Computed values

We ran r2SCAN on r2SCAN+rVV10 geometries on a surface Hf atom (bonded to 4 F and 4 O; 2.2 Å below the adsorbate-free surface's top heavy atom) beside intact adsorbed MeSH on fluorinated (1̄11) face of monoclinic-phase HfO₂ carrying 18.3 fluorine atoms per square nanometer (surface coverage 0.76 nm⁻²) (remark: the surface is metastable, as it has a lower form; a bond of the surface opens) and found that its ground-state Bader charge of Hf is 2.73 e and its final-state Bader charge of Hf, including the core-hole charge is 2.92 e.